Simulation summary

monoclinic HfO2 in P21/c, S on O's site, charge +1, spin 1/2, on the O site with 3 Hf at a mean 2.08 Å, about C1 symmetry, nucleus: Hf with 6 O at 2.06 to 2.17 Å and 1 S at 2.44 Å, 2.44 Å from the atom with the most spin; hybrid DFT (HSE06) (remark: this charge is never the stable one); net spin on the atom (in its Voronoi cell): -0.002 electrons; net p spin on the atom (in its PAW sphere): -0.001 electrons; net d spin on the atom (in its PAW sphere): -0.003 electrons
4H-SiC, (O_C–V_Si) defect complex, 4H polytype, charge -1, spin 1/2, on the hexagonal site of C and the quasi-cubic site of Si, about C1 symmetry, nucleus: Si with 4 C at 1.83 to 1.90 Å, 1.83 Å from the atom with the most spin; hybrid DFT (HSE06); net spin on the atom (in its Voronoi cell): 0.009 electrons; net s spin on the atom (in its PAW sphere): -0.004 electrons; net p spin on the atom (in its PAW sphere): -0.008 electrons; net d spin on the atom (in its PAW sphere): 0.011 electrons
diamond cubic Si in Fd-3m, Ga on Si's site next to In on Si's site, charge -1, spin 1/2, about C3v symmetry, nucleus: In with 3 Si at 2.52 Å and 1 Ga at 2.68 Å, part of the defect, 2.68 Å from the atom with the most spin; PBEsol on HSE06 geometries; net spin on the atom (in its Voronoi cell): 0.187 electrons